Simulation summary

RuVTe<sub>3</sub> (No. 11) was studied in r2SCAN+rVV10, where its ρ<sub>calc</sub> equals 7.00 g/cc, its decomposition energy ΔE<sub>d</sub> (compound minus competing phases) equals 258 meV per atom, its atomization energy per atom equals 4.07 eV per atom and its Fermi-level density of states equals 0.25 per eV per atom.
TiVMoTe<sub>4</sub> (No. 8) was studied in DFT-r2SCAN, where its ρ<sub>calc</sub> equals 6.87 g/cc, its decomposition energy ΔE<sub>d</sub> (compound minus competing phases) equals 79 meV per atom and its atomization energy per atom equals 3.96 eV per atom.
Pr<sub>2</sub>GaSe (No. 63) was studied in DFT-r2SCAN, where its ρ<sub>calc</sub> equals 6.53 g/cc, its decomposition energy ΔE<sub>d</sub> (compound minus competing phases) equals 14 meV per atom and its Fermi-level density of states equals 0.45 per eV per atom.
SrAs<sub>2</sub>O<sub>6</sub> (No. 162) was studied in DFT-r2SCAN, where its ρ<sub>calc</sub> equals 4.93 g/cc, its decomposition energy ΔE<sub>d</sub> (compound minus competing phases) equals -93 meV per atom and its atomization energy per atom equals 4.66 eV per atom.
ZnAlPSe (R3m) was studied in r2SCAN+rVV10, where its ρ<sub>calc</sub> equals 3.94 g/cc, its decomposition energy ΔE<sub>d</sub> (compound minus competing phases) equals 8 meV per atom and its atomization energy per atom equals 3.69 eV per atom.
ZnAlON (No. 31) was studied in DFT-r2SCAN, where its ρ<sub>calc</sub> equals 4.62 g/cc, its decomposition energy ΔE<sub>d</sub> (compound minus competing phases) equals -6 meV per atom and its atomization energy per atom equals 4.86 eV per atom.
Within DFT-r2SCAN, Gd<sub>2</sub>Pd<sub>2</sub>Cd (No. 127) is found to have a ρ<sub>calc</sub> of 9.49 g/cc, a decomposition energy ΔE<sub>d</sub> (compound minus competing phases) of -18 meV per atom, an atomization energy per atom of 4.23 eV per atom and a Fermi-level density of states of 0.63 per eV per atom.
Ti<sub>4</sub>OsBi<sub>2</sub> (No. 140) was studied in DFT-PBEsol, where its ρ<sub>calc</sub> equals 9.62 g/cc, its decomposition energy ΔE<sub>d</sub> (compound minus competing phases) equals 41 meV per atom and its Fermi-level density of states equals 0.64 per eV per atom.
Within r2SCAN+rVV10, defect chalcopyrite zinc indium selenide is found to have a ρ<sub>calc</sub> of 5.40 g/cc, a decomposition energy ΔE<sub>d</sub> (compound minus competing phases) of -20 meV per atom and an atomization energy per atom of 3.26 eV per atom. In the lab, ZnIn2Se4 (I-4) shows a density of 5.443 g/cm³ (tetragonal, calculated from measured lattice constants).
Within rev-vdW-DF2, silver subfluoride (Ag2F) (P-3m1) is found to have a ρ<sub>calc</sub> of 8.71 g/cc, a decomposition energy ΔE<sub>d</sub> (compound minus competing phases) of -31 meV per atom and a Fermi-level density of states of 0.12 per eV per atom. Experiment gives Ag2F (P-3m1) a density of 8.57 g/cm³.
L21 ScPt<sub>2</sub>In was studied in DFT-r2SCAN, where its ρ<sub>calc</sub> equals 13.01 g/cc, its decomposition energy ΔE<sub>d</sub> (compound minus competing phases) equals 12 meV per atom, its atomization energy per atom equals 5.46 eV per atom and its Fermi-level density of states equals 0.43 per eV per atom.
Sc<sub>3</sub>MoN<sub>4</sub> (No. 12) was studied in DFT-r2SCAN, where its ρ<sub>calc</sub> equals 5.44 g/cc, its decomposition energy ΔE<sub>d</sub> (compound minus competing phases) equals 11 meV per atom and its atomization energy per atom equals 6.38 eV per atom.
W<sub>18</sub>Si<sub>36</sub>C (No. 115) (nonmagnetic calculation) was studied in DFT-r2SCAN, where its ρ<sub>calc</sub> equals 9.84 g/cc, its atomization energy per atom equals 6.00 eV per atom and its Fermi-level density of states equals 0.144 per eV per atom.
Be<sub>32</sub>Se<sub>31</sub>Br (No. 215) was studied in DFT-r2SCAN, where its ρ<sub>calc</sub> equals 4.23 g/cc, its decomposition energy ΔE<sub>d</sub> (compound minus competing phases) equals 40 meV per atom, its atomization energy per atom equals 4.04 eV per atom and its Fermi-level density of states equals 0.07 per eV per atom.
Within DFT-r2SCAN, Sc<sub>5</sub>Hf<sub>3</sub>N<sub>8</sub> (No. 166) is found to have a ρ<sub>calc</sub> of 7.93 g/cc, a decomposition energy ΔE<sub>d</sub> (compound minus competing phases) of -6 meV per atom, an atomization energy per atom of 7.02 eV per atom and a Fermi-level density of states of 0.20 per eV per atom.
Within DFT-r2SCAN, Sc6CoTe2 (P-62m) is found to have a ρ<sub>calc</sub> of 4.96 g/cc, a decomposition energy ΔE<sub>d</sub> (compound minus competing phases) of -8 meV per atom, an atomization energy per atom of 4.41 eV per atom and a Fermi-level density of states of 0.68 per eV per atom.
Within DFT-HSE06, pyrochlore neodymium hafnium oxide is found to have a ρ<sub>calc</sub> of 8.30 g/cc and a decomposition energy ΔE<sub>d</sub> (compound minus competing phases) of -60 meV per atom. In the lab, Nd2Hf2O7 (Fd-3m) shows a density of 8.38 g/cm³.
Within DFT-r2SCAN, CuInSnS4 (I-4) is found to have a ρ<sub>calc</sub> of 4.25 g/cc, a decomposition energy ΔE<sub>d</sub> (compound minus competing phases) of 45 meV per atom and an atomization energy per atom of 3.60 eV per atom. Measurements on CuInSnS4 (cubic, Fd-3m) find a density of 4.86 g/cm³ (direct density measurement).
CaLaCrVO<sub>6</sub> (No. 7) was studied in DFT-r2SCAN, where its ρ<sub>calc</sub> equals 5.57 g/cc, its decomposition energy ΔE<sub>d</sub> (compound minus competing phases) equals 16 meV per atom and its atomization energy per atom equals 6.21 eV per atom.
Within DFT-r2SCAN, Hf<sub>36</sub>C<sub>30</sub>N (No. 12) (nonmagnetic calculation) is found to have a ρ<sub>calc</sub> of 12.57 g/cc, an atomization energy per atom of 7.98 eV per atom and a Fermi-level density of states of 0.204 per eV per atom.
RuIrO<sub>4</sub> (No. 65) was studied in DFT-r2SCAN, where its ρ<sub>calc</sub> equals 9.39 g/cc, its decomposition energy ΔE<sub>d</sub> (compound minus competing phases) equals -4 meV per atom, its atomization energy per atom equals 5.21 eV per atom and its Fermi-level density of states equals 0.35 per eV per atom.
ScNiP (No. 62) was studied in DFT-PBEsol, where its ρ<sub>calc</sub> equals 5.51 g/cc, its decomposition energy ΔE<sub>d</sub> (compound minus competing phases) equals -110 meV per atom and its Fermi-level density of states equals 0.07 per eV per atom.
Bi<sub>3</sub>InS<sub>6</sub> (No. 11) was studied in r2SCAN+rVV10, where its ρ<sub>calc</sub> equals 6.33 g/cc, its decomposition energy ΔE<sub>d</sub> (compound minus competing phases) equals 45 meV per atom and its atomization energy per atom equals 3.37 eV per atom.
Within DFT-r2SCAN, Al<sub>2</sub>GeSe (No. 122) is found to have a ρ<sub>calc</sub> of 3.60 g/cc, a decomposition energy ΔE<sub>d</sub> (compound minus competing phases) of 13 meV per atom and an atomization energy per atom of 3.83 eV per atom.